Calculated properties

formula & symmetry & system & lab value & theory & remark & result \\
\hline
WMo3Se4Te4 & Pm & As substituting for Te (site 4 of 4), 12.5% As & - & rev-vdW-DF2 & - & computed largest E$_{g}$ near the Fermi energy 0.552 eV; computed highest occupied to lowest unoccupied eigenvalue gap 0.000 eV \\
Mg$_{3}$ZnF$_{8}$ & Cmmm & - & - & DFT-PBE & - & computed largest E$_{g}$ near the Fermi energy 5.575 eV; computed highest occupied to lowest unoccupied eigenvalue gap 5.575 eV \\
magnesium indium sulfide & I4$_{1}$/amd & Na-for-Mg substitution (NaMg), 1 out of 4 & - & hybrid DFT (HSE06) & - & computed largest E$_{g}$ near the Fermi energy 2.522 eV; computed highest occupied to lowest unoccupied eigenvalue gap 0.000 eV; total magnetization of the cell 1 μ_B; largest local magnetic moment (spin contribution) 0.111 μ_B \\
Sn3GeSi2N8 & Pm & neutral Si vacancy (site 2 of 2), 28-atom cell & - & rev-vdW-DF2 & doubtful: the moment doesn't fit the electron count, so bands are partly filled on this k-mesh & computed largest E$_{g}$ near the Fermi energy 0.497 eV; computed highest occupied to lowest unoccupied eigenvalue gap 0.000 eV \\
InGaAsP & Pmm2 & - & - & PBE0 & - & computed largest E$_{g}$ near the Fermi energy 1.829 eV; computed highest occupied to lowest unoccupied eigenvalue gap 1.829 eV \\
HfZrS$_{2}$Se$_{2}$ & P-3m1 & neutral S antisite on the Se site (SSe), 24 atoms/cell & - & PBE0@PBE & - & computed largest E$_{g}$ near the Fermi energy 1.964 eV; computed highest occupied to lowest unoccupied eigenvalue gap 1.964 eV \\
Mg$_{3}$NiF$_{8}$ & P2/m & neutral F vacancy (VF) (site 3 of 4), 24 atoms/cell & - & DFT-PBEsol & - & computed largest E$_{g}$ near the Fermi energy 0.749 eV; computed highest occupied to lowest unoccupied eigenvalue gap 0.749 eV \\
α-rhombohedral boron & - & neutral Li interstitial (Li$_\text{i}$), 48 atoms/cell & undoped B (phase not stated): band gap = 1.55 eV (298 K) & DFT-PBE & - & computed largest E$_{g}$ near the Fermi energy 1.292 eV; computed highest occupied to lowest unoccupied eigenvalue gap 0.000 eV \\